Al1 Pt3 (I4/mcm)
functional: r2SCAN
cell length a: 5.468 angstrom
c: 7.896 angstrom

Nb3 V5 (Cmmm)
functional: r2SCAN
cell length a: 3.165 angstrom
length of lattice vector b: 4.469 angstrom
c: 17.07 angstrom
crystal density: 7.338 g/cm³
mean nearest-neighbour (NN) spacing: 2.568 angstrom
shortest interatomic distance: 2.467 angstrom

SiGe (Cm), P substituting for Si (next to 3 Ge and 1 Si), 1 in 18
functional: r2SCAN
cell length a: 12.98 angstrom
length of lattice vector b: 3.915 angstrom
c: 5.550 angstrom
⟨dNN⟩ (dopant site, 4-fold coordination): 2.391 angstrom
volume change per atom: -0.468 %

NaPb2O6I (P21/c), P substituting for O (site 1 of 3), 1 in 24
functional: HSE06
cell length a: 6.043 angstrom
length of lattice vector b: 5.736 angstrom
c: 10.35 angstrom
average distance from the dopant site to its nearest neighbor: 2.425 angstrom
volume change per atom: 4.015 %

As1 Cu1 Pd6 (C2/m)
functional: r2SCAN
cell length a: 5.797 angstrom
length of lattice vector b: 5.795 angstrom
c: 7.486 angstrom

ordered Ba0.5Sr0.5Al2O4 (Imm2)
functional: r2SCAN
cell length a: 8.349 angstrom
length of lattice vector b: 9.114 angstrom
c: 5.086 angstrom

geikielite (MgTiO3) (R-3), Ga substituting for Mg, 1 in 8
functional: r2SCAN
cell length a: 5.052 angstrom
c: 13.85 angstrom
⟨dNN⟩ (dopant site, 6-fold coordination): 2.025 angstrom
volume change per atom: -0.304 %

divanadium trioxide (V2O3) (R-3)
functional: PBEsol
cell length a: 4.768 angstrom
c: 14.76 angstrom

WPO5 (C2/c), F substituting for O (site 2 of 3), 1 in 20
functional: r2SCAN
cell length a: 7.022 angstrom
length of lattice vector b: 8.057 angstrom
c: 7.270 angstrom
average distance from the dopant site to its nearest neighbor: 1.631 angstrom
volume change per atom: 1.830 %

Ca1 Mg2 Pd9 (P4/mmm), platinum at the palladium position (site 3 of 4), 1 of 18 replaced
functional: r2SCAN
cell length a: 4.006 angstrom
c: 11.87 angstrom
⟨dNN⟩ (dopant site, 12-fold coordination): 2.783 angstrom
volume change per atom: -0.027 %

Lu2Si2O7 (C2/m), Ta substituting for Lu, 12.5% Ta
functional: HSE06
cell length a: 6.745 angstrom
length of lattice vector b: 8.873 angstrom
c: 4.704 angstrom
⟨dNN⟩ (dopant site, 6-fold coordination): 2.165 angstrom
volume change per atom: -0.826 %

Al1 Cu1 S1 Te1 (Cc), selenium at the tellurium position, 1 of 10 replaced
functional: r2SCAN
cell length a: 7.975 angstrom
length of lattice vector b: 7.972 angstrom
c: 6.806 angstrom
⟨dNN⟩ (dopant site, 4-fold coordination): 2.460 angstrom
volume change per atom: -1.122 %

ScPdGa (P-62m)
functional: r2SCAN
cell length a: 7.305 angstrom
c: 3.351 angstrom
crystal density: 7.112 g/cm³
mean nearest-neighbour (NN) spacing: 2.688 angstrom
shortest interatomic distance: 2.610 angstrom

Ti7As2S2 (Imm2), Cl substituting for S, 1 in 6
functional: r2SCAN
cell length a: 3.353 angstrom
length of lattice vector b: 12.97 angstrom
c: 7.762 angstrom
⟨dNN⟩ (dopant site, 8-fold coordination): 2.560 angstrom
volume change per atom: 0.215 %

Al1 As1 In5 N5 (P1), zinc at the indium position (site 3 of 5), 1 of 10 replaced
functional: r2SCAN
cell length a: 3.439 angstrom
length of lattice vector b: 6.276 angstrom
c: 9.534 angstrom
⟨dNN⟩ (dopant site, 4-fold coordination): 2.183 angstrom
volume change per atom: -2.216 %

Mg2 S3 Se3 Zn4 (Pm)
functional: HSE06
cell length a: 6.921 angstrom
length of lattice vector b: 3.994 angstrom
c: 9.760 angstrom

Ag1 Ba2 Sb4 Zn3 (C222), lead at the antimony position (site 1 of 3), 1 of 12 replaced
functional: r2SCAN
cell length a: 7.120 angstrom
length of lattice vector b: 7.122 angstrom
c: 10.56 angstrom
⟨dNN⟩ (dopant site, 4-fold coordination): 2.858 angstrom
volume change per atom: 0.393 %

Nb2 Pd9 Y1 (I4/mmm), zinc at the palladium position (site 1 of 4), 1 of 18 replaced
functional: r2SCAN
cell length a: 3.980 angstrom
c: 24.14 angstrom
⟨dNN⟩ (dopant site, 12-fold coordination): 2.885 angstrom
volume change per atom: -0.291 %

CuBS2 (I-42d), Zn substituting for Cu, 1 in 10
functional: r2SCAN
cell length a: 5.002 angstrom
c: 9.034 angstrom
⟨dNN⟩ (dopant site, 4-fold coordination): 2.309 angstrom
volume change per atom: 0.495 %

wurtzite cadmium monoxide (P6_3mc)
functional: HSE06
cell length a: 3.647 angstrom
c: 5.731 angstrom
crystal density: 6.458 g/cm³
mean nearest-neighbour (NN) spacing: 2.202 angstrom
O–neighbour distance averaged over the 4 closest atoms: 2.207 angstrom
observed: CdO (rock salt, Fm-3m): density = 8.2386 g/cm³ (300 K, X-ray density)

ordered In0.5Al0.5P0.5As0.5 (I2_12_12_1), germanium at the aluminum position, 1 of 8 replaced
functional: r2SCAN
cell length a: 5.818 angstrom
length of lattice vector b: 5.819 angstrom
c: 11.51 angstrom
⟨dNN⟩ (dopant site, 4-fold coordination): 2.469 angstrom
volume change per atom: 0.854 %

Sb4 Te3 (R-3m), selenium at the tellurium position (3-fold site), x_Se = 3.7%
functional: r2SCAN
cell length a: 4.309 angstrom
c: 43.39 angstrom
⟨dNN⟩ (dopant site, 3-fold coordination): 2.822 angstrom
volume change per atom: -0.329 %

Co3Ni5 (P2/m)
functional: r2SCAN
cell length a: 4.906 angstrom
length of lattice vector b: 3.522 angstrom
c: 5.411 angstrom

Ruddlesden-Popper Ba2ZrO4 (I4/mmm), cesium at the barium position, 1 of 10 replaced
functional: r2SCAN
cell length a: 4.206 angstrom
c: 13.55 angstrom
⟨dNN⟩ (dopant site, 9-fold coordination): 3.062 angstrom
volume change per atom: 1.082 %